Calculated properties

- LiCoO2 (Pna21): DFT-r2SCAN magnetic moment per atom 0.00 μB per atom
- Nd4N2S3 (C2/m, No. 12): DFT-PBE (remark: 4f moments left out) magnetic moment per atom 0.00 μB per atom